β-B₂O₃ (Cmc2₁, orthorhombic)
functional: DFT (r2SCAN)
average sound velocity vm: 8.10 km/s
maximum speed of sound in any direction: 12.88 km/s
speed of the slowest acoustic mode in its slowest direction: 6.64 km/s
characteristic acoustic impedance of the polycrystalline material: 35.3 MRayl
Cahill minimum thermal conductivity κ_min at 300 K: 1.92 W m⁻¹ K⁻¹

ThSrAsP (F-43m, cubic)
functional: r2SCAN+rVV10
average sound velocity vm: 2.95 km/s
maximum speed of sound in any direction: 5.01 km/s
speed of the slowest acoustic mode in its slowest direction: 2.38 km/s
characteristic acoustic impedance of the polycrystalline material: 28.4 MRayl
Cahill minimum thermal conductivity κ_min at 300 K: 0.56 W m⁻¹ K⁻¹

GaCrF₆ (gallium chromium fluoride) (P312, trigonal)
functional: r2SCAN+U
average sound velocity vm: 3.90 km/s
maximum speed of sound in any direction: 6.68 km/s
speed of the slowest acoustic mode in its slowest direction: 3.09 km/s
characteristic acoustic impedance of the polycrystalline material: 27.3 MRayl
Cahill minimum thermal conductivity κ_min at 300 K: 1.24 W m⁻¹ K⁻¹

GaLiGe₂Si₅As₂ (P31m, trigonal)
functional: r2SCAN+rVV10
average sound velocity vm: 3.15 km/s
maximum speed of sound in any direction: 6.56 km/s
speed of the slowest acoustic mode in its slowest direction: 1.91 km/s
characteristic acoustic impedance of the polycrystalline material: 20.0 MRayl
Cahill minimum thermal conductivity κ_min at 300 K: 0.75 W m⁻¹ K⁻¹

MgAl₁₀O₁₆ (magnesium aluminum oxide) (R3m, rhombohedral)
functional: DFT (r2SCAN)
average sound velocity vm: 6.12 km/s
maximum speed of sound in any direction: 10.91 km/s
speed of the slowest acoustic mode in its slowest direction: 4.33 km/s
characteristic acoustic impedance of the polycrystalline material: 36.2 MRayl
Cahill minimum thermal conductivity κ_min at 300 K: 1.68 W m⁻¹ K⁻¹

TlGeTe2 (P21/c)
functional: r2SCAN+rVV10
average sound velocity vm: 1.28 km/s
maximum speed of sound in any direction: 2.42 km/s
speed of the slowest acoustic mode in its slowest direction: 0.69 km/s
characteristic acoustic impedance of the polycrystalline material: 13.7 MRayl
Cahill minimum thermal conductivity κ_min at 300 K: 0.23 W m⁻¹ K⁻¹

ReWCaKO₈ (P2/c, monoclinic)
functional: DFT (r2SCAN)
average sound velocity vm: 2.28 km/s
maximum speed of sound in any direction: 4.61 km/s
speed of the slowest acoustic mode in its slowest direction: 1.74 km/s
characteristic acoustic impedance of the polycrystalline material: 21.2 MRayl
Cahill minimum thermal conductivity κ_min at 300 K: 0.70 W m⁻¹ K⁻¹

Al₃₈MgSiSb₄₀ (P-42m, tetragonal)
functional: r2SCAN+rVV10
remark: metallic, and in good metals electrons carry most of the heat
average sound velocity vm: 2.81 km/s
maximum speed of sound in any direction: 4.88 km/s
speed of the slowest acoustic mode in its slowest direction: 2.15 km/s
characteristic acoustic impedance of the polycrystalline material: 19.7 MRayl
Cahill minimum thermal conductivity κ_min at 300 K: 0.54 W m⁻¹ K⁻¹

Mg₄NiO₅ (magnesium nickel oxide) (P6₃/mmc, hexagonal)
functional: r2SCAN+U
average sound velocity vm: 6.01 km/s
maximum speed of sound in any direction: 9.41 km/s
speed of the slowest acoustic mode in its slowest direction: 5.13 km/s
characteristic acoustic impedance of the polycrystalline material: 38.0 MRayl
Cahill minimum thermal conductivity κ_min at 300 K: 1.68 W m⁻¹ K⁻¹